DFT results

Calculations on the etch step (*Si)SiF3 + *Si-F → *Si + *Si + SiF4(g) (SiF4 leaving, with a neighbour's F; once the site has reacted with 2 F2) on Si(111) with one F on each top Si atom (1.15 nm² cell) with r2SCAN+rVV10 (remark: not checked against measurements; an adsorbed atom starts beneath the surface) yield an energy change of the surface reaction up to the adsorbed products, without desorption of -0.30 eV.
Calculations on the reaction O-H* + Hf(NMe2)4 → O-Hf(NMe2)3* + HNMe2 (Hf(NMe2)4 = tetrakis(dimethylamido)hafnium) at a full inhibitor layer of (3-aminopropyl)triethoxysilane (bound by APTES + H* → SiC7H18NO2* + C2H6O; 1.4 per nm²), less one molecule per cell, on amorphous SiO2 surface with an OH density of 4.1 nm⁻² (1.45 nm² cell) with HSE06-D3(BJ)//r2SCAN+rVV10 (remark: not checked against measurements; one patch of a glass that a learned potential made; the slab has a lower form) yield an E(adsorbed products) − E(separated reactants) of -2.21 eV and a ΔE, separated reactants → separated products of -1.89 eV.
With rev-vdW-DF2, we obtain for the reaction HCO* → CO* + H* on Si-terminated TaSi2(10-12) (remark: not checked against measurements) a surface reaction energy ΔE, each adsorbate in its own cell of -0.15 eV.
Calculations on RuOF* → RuO* + F* on Ru(0001) precovered with 23.6 B/nm² (1.02 nm² cell) with RPBE//rev-vdW-DF2 (remark: this method puts whole depositions too far uphill; a pose with a barely broken bond is lower; an adsorbed state may be short-lived; the surface itself rearranges; the layer rearranges into a lower form than its reference; the layer has a lower arrangement that the search missed; the search may have missed a lower arrangement of the layer) yield a surface reaction energy ΔE, each adsorbate in its own cell of -1.10 eV.
With RPBE//rev-vdW-DF2, we obtain for *CCH2OH → *CCHOH + *H over Ir(111) (remark: not checked against measurements) a surface reaction energy ΔE, each adsorbate in its own cell of -0.08 eV.
Calculations on RuCl2* + H* → RuCl* + HCl* on Al-terminated RuAl(100) with RPBE//rev-vdW-DF2 (remark: this method puts whole depositions too far uphill) yield a surface reaction energy ΔE, each adsorbate in its own cell of 1.02 eV.
With RPBE//r2SCAN+rVV10, we obtain for the reaction CH3* + H* → CH4(g) (recombinative desorption) at the two atoms of one dimer (Ge-CH3 and Ge-H) on otherwise passivated Si(001)-(2×1):Cl surface (2.36 nm² cell) (remark: not checked against measurements) an energy of the separated products relative to the initial state of 0.55 eV, a reaction energy (to the adsorbed products, before desorption) of 0.65 eV and a ΔE for desorption of the volatile product of -0.10 eV.
With rev-vdW-DF2, we obtain for the SiFI2* → SiFI* + I* step on the Si-terminated PtSi(011) slab (axes b < a < c) (remark: not checked against measurements) a surface reaction energy ΔE, each adsorbate in its own cell of -0.47 eV.
With ωB97M-V//r2SCAN+rVV10, we obtain for the reaction EtOH → OEt* + H* (by O-H scission; EtOH = ethanol) on amorphous WO3 with 4.1 OH per nm² (a model of tungsten's native oxide) (1.46 nm² cell) (remark: not checked against measurements; one patch of a glass that a learned potential made) an E(adsorbed products) − E(separated reactants) of -0.55 eV.
Calculations on the reaction Mo(N(CH3)2)2* → Mo(CH3NCH2)(N(CH3)2)* + H* on Si-terminated Mo3Si(110) with r2SCAN+rVV10//rev-vdW-DF2 (remark: this method puts whole depositions too far uphill) yield a surface reaction energy ΔE, each adsorbate in its own cell of 0.16 eV.
Calculations on the reaction Zr(NMe2)4 → C8H23N4Zr* + H* (by C-H scission, on the surface's metal atoms; Zr(NMe2)4 = tetrakis(dimethylamido)zirconium) at a full inhibitor layer of aniline (bound by aniline → C6H6N* + ½ H2; 4.5 per nm²) on TiN(100) (clean surface) (1.78 nm² cell) with optB88-vdW//r2SCAN+rVV10 (remark: not checked against measurements) yield an E(adsorbed products) − E(separated reactants) of 1.48 eV.
Calculations on OH* → H* + O* on O-precovered Mo(110) (8.0 O atoms/nm²) (1.12 nm² cell) with rev-vdW-DF2 (remark: not checked against measurements) yield a surface reaction energy ΔE, each adsorbate in its own cell of -0.62 eV.
With rev-vdW-DF2, we obtain for the reaction AlCpI* → Al(Cp)* + I* on Al-terminated θ-CuAl2(001) (remark: this method puts whole depositions too far uphill) a surface reaction energy ΔE, each adsorbate in its own cell of 0.12 eV.
Calculations on Co(CH2CHCH2)(CO)2* dissociation to Co(CH2CHCH2)(CO)* + CO* on CoSi2(111)-Si with RPBE//rev-vdW-DF2 (remark: this method puts whole depositions too far uphill) yield a surface reaction energy ΔE, each adsorbate in its own cell of -1.18 eV.
Calculations on the reaction O-H* + Hf(NMe2)4 → O-Hf(NMe2)3* + HNMe2 (Hf(NMe2)4 = tetrakis(dimethylamido)hafnium) at a full inhibitor layer of 2,2,6,6-tetramethyl-3,5-heptanedione (enol) (bound by Hthd + OH* → C11H19O2* + H2O; 1.7 per nm²) on amorphous HfO2 surface with an OH density of 6.7 nm⁻² (1.19 nm² cell) with optB88-vdW//r2SCAN+rVV10 (remark: not checked against measurements; a surface atom is drawn up, over an unknown barrier; one patch of a glass that a learned potential made) yield an E(adsorbed products) − E(separated reactants) of 0.16 eV and a ΔE, separated reactants → separated products of 0.11 eV.
With rev-vdW-DF2, we obtain for the fragmentation of surface-bound Ir(cyclo[C(CHCH3)CHCHCHCH]) into Ir and cyclo[C(CHCH3)CHCHCHCH] adsorbates on the (110) face of IrAl (Al/Ir-terminated) (remark: this method puts whole depositions too far uphill) a surface reaction energy ΔE, each adsorbate in its own cell of 0.77 eV.
Calculations on the reaction Ta((CH3)3CN)(N(CH3)2)3(NH)* → Ta((CH3)3CN)(N(CH3)2)3* + NH* on N-terminated ε-TaN(10-11) with rev-vdW-DF2 (remark: this method puts whole depositions too far uphill) yield a surface reaction energy ΔE, each adsorbate in its own cell of -0.57 eV.
Calculations on the reaction O-H* + Ru(EtCp)2 → O-Ru(EtCp)* + EtCpH (Ru(EtCp)2 = bis(ethylcyclopentadienyl)ruthenium) at a full inhibitor layer of butanethiol (bound by BuSH + OH* → C4H9S* + H2O; 3.1 per nm²) on amorphous Ta2O5 with 4.7 OH per nm² (1.27 nm² cell) with rev-vdW-DF2//r2SCAN+rVV10 (remark: not checked against measurements; one patch of a glass that a learned potential made; the slab has a lower form) yield an E(adsorbed products) − E(separated reactants) of 0.75 eV.
With rev-vdW-DF2//r2SCAN+rVV10, we obtain for the reaction SiMe3(NHSiMe3) → C6H18NSi2* + H* (by C-H scission; SiMe3(NHSiMe3) = hexamethyldisilazane) on bare Cu(111) slab (0.88 nm² cell) (remark: not checked against measurements) an E(adsorbed products) − E(separated reactants) of -0.04 eV.
With ωB97M-V//r2SCAN+rVV10, we obtain for the reaction GeH4 → GeH3* + H* (with the H going to the surface's N or O, opening one of the surface's Si-N bonds) on amorphous Si2N2O substrate exposing 1.7 NH2, 3.4 OH and 3.4 NH sites per square nanometer (1.18 nm² cell) (remark: not checked against measurements; its edge-sharing tetrahedra may be unusually reactive; one patch of a glass that a learned potential made; the slab has a lower form) an E(adsorbed products) − E(separated reactants) of -0.14 eV.
With r2SCAN+rVV10//rev-vdW-DF2, we obtain for *PF3 → *PF2 + *F over Co(0001) (remark: not checked against measurements) a surface reaction energy ΔE, each adsorbate in its own cell of -0.10 eV.
Calculations on *CH2CHC(O)CHCCHC → *CHCHC(O)CHCCHC + *H over Ni(111) with r2SCAN+rVV10//rev-vdW-DF2 (remark: not checked against measurements) yield a surface reaction energy ΔE, each adsorbate in its own cell of 0.09 eV.
With r2SCAN+rVV10//rev-vdW-DF2, we obtain for the reaction CH3N(CH2)CHCHNCH3* → CH3N(CH)CHCHNCH3* + H* on Co/Si-terminated CoSi(100) (remark: not checked against measurements; the slab's lower magnetic state isn't used) a surface reaction energy ΔE, each adsorbate in its own cell of 0.22 eV.
Calculations on the reaction CH2CHCHC* → CHCHCHC* + H* on Si-terminated ZrSi2(021) (axes c < a < b) with r2SCAN+rVV10//rev-vdW-DF2 (remark: not checked against measurements) yield a surface reaction energy ΔE, each adsorbate in its own cell of 0.00 eV.